We ran HSE06 on substitutional chromium on the titanium site in anatase (titania) (net spin 2 μB at charge +2 and 1 μB at charge +1) (remark: the same atoms are lower as another defect; the spin is unsure; other motions may carry the capture; from an extrapolated curve; such barriers missed their lab check, and real ones can be far lower) and found that its Marcus-theory energy barrier to electron capture, initial charge +2 is 0.58 eV.
We ran HISS on the tungsten–fluorine complex (W_In–F_i) in indium gallium zinc oxide (InGaZnO4) in No. 10 (with its cations ordered, on the In site with 6 O neighbours at a mean 2.19 Å, net spin 0 μB at charge +2 and 1 μB at charge +1, in a metastable form at charge +1) (remark: such barriers missed their lab check, and real ones can be far lower) and found that its Marcus-theory energy barrier to electron capture, initial charge +2 is 0.00 eV, its height of the crossing point above the initial-state minimum in the configuration coordinate diagram, hole capture at q = +1 is 0.66 eV and its Marcus barrier height for hole trapping at the defect with charge +1 is 0.51 eV.
We ran r2SCAN on substitutional arsenic on the germanium site in rutile germanium oxide in No. 136 (net spin 1 μB at charge 0 and 0 μB at charge -1) (remark: one charge is never the lowest (negative U); one charge would lose its carrier to a band; from an extrapolated curve; such barriers missed their lab check, and real ones can be far lower) and found that its Marcus-theory energy barrier to electron capture, initial charge 0 is 0.25 eV and its Marcus barrier height for hole trapping at the defect with charge -1 is 0.81 eV.
We ran HISS on Pt on Si's site next to Te on Si's site in diamond cubic Si in Fd-3m (net spin 1 μB at charge +1 and 0 μB at charge 0) (remark: the spin is unsure; such barriers missed their lab check, and real ones can be far lower) and found that its Marcus-theory energy barrier to electron capture, initial charge +1 is 0.25 eV and its Marcus barrier height for hole trapping at the defect with charge 0 is 0.48 eV.
We ran DD-r²SCAN on the molybdenum–vacancy complex (Mo_In–V_In) in cubic indium sesquioxide (on the In site with 6 O neighbours at a mean 2.18 Å and the In site with 6 O neighbours at a mean 2.19 Å, net spin 1 μB at charge +1 and 0 μB at charge 0) (remark: one charge is never the lowest (negative U); the host also self-traps holes; such barriers missed their lab check, and real ones can be far lower) and found that its Marcus barrier height for hole trapping at the defect with charge 0 is 0.04 eV.
We ran DD-r²SCAN on C on Si's site next to a vacancy of O in alpha-quartz SiO2 in P3221 (net spin 0 μB at charge -2 and 1 μB at charge -3, in a metastable form at charge -2) (remark: it has rearranged away from the named sites; an unsure charge correction; other motions may carry the capture; one vibration describes it poorly; from an extrapolated curve; such barriers missed their lab check, and real ones can be far lower) and found that its Marcus barrier height for hole trapping at the defect with charge -3 is 2.05 eV.
We ran HISS on the carbon–oxygen complex (C_i–O_i) in 4H-carborundum (net spin 1 μB at charge +1 and 0 μB at charge 0) (remark: such barriers missed their lab check, and real ones can be far lower) and found that its Marcus barrier height for hole trapping at the defect with charge 0 is 0.72 eV.
We ran r2SCAN on substitutional carbon on the oxygen site in hafnium dioxide (HfO2) in No. 29 (on the O site with 4 Hf neighbours at a mean 2.18 Å, net spin 0 μB at charge +4 and 1 μB at charge +3, in a metastable form at charge +4) (remark: it has rearranged away from the named sites; such barriers missed their lab check, and real ones can be far lower) and found that its Marcus-theory energy barrier to electron capture, initial charge +4 is 0.68 eV, its height of the crossing point above the initial-state minimum in the configuration coordinate diagram, hole capture at q = +3 is 0.01 eV and its Marcus barrier height for hole trapping at the defect with charge +3 is 0.01 eV.
When Ti on Al's site next to interstitial H in wurtzite AlN in P63mc (net spin 0 μB at charge +2 and 1 μB at charge +1, in a metastable form at charge +2) is calculated with HISS (remark: one charge is never the lowest (negative U); the pair isn't bound at some charges; such barriers missed their lab check, and real ones can be far lower), the Marcus-theory energy barrier to electron capture, initial charge +2 is 2.18 eV, the height of the crossing point above the initial-state minimum in the configuration coordinate diagram, hole capture at q = +1 is 0.75 eV and the Marcus barrier height for hole trapping at the defect with charge +1 is 0.64 eV.
We ran DD-r²SCAN on interstitial Ta in wurtzite GaN in P63mc (net spin 1 μB at charge +2 and 0 μB at charge +1, in a metastable form at charge +2) (remark: the same atoms are lower as another defect; other motions may carry the capture; such barriers missed their lab check, and real ones can be far lower) and found that its Marcus barrier height for hole trapping at the defect with charge +1 is 0.61 eV.
We ran HISS on substitutional nitrogen on the oxygen site in hafnium zirconate (HfZrO4) in No. 7 (on the O site with 2 Hf + 2 Zr neighbours at a mean 2.19 Å, net spin 1 μB at charge +6 and 0 μB at charge +5) (remark: it has rearranged away from the named sites; one charge is never the lowest (negative U); an unsure charge correction; a lower structure may be missing; the host also self-traps holes; from an extrapolated curve; such barriers missed their lab check, and real ones can be far lower) and found that its Marcus barrier height for hole trapping at the defect with charge +5 is 0.13 eV.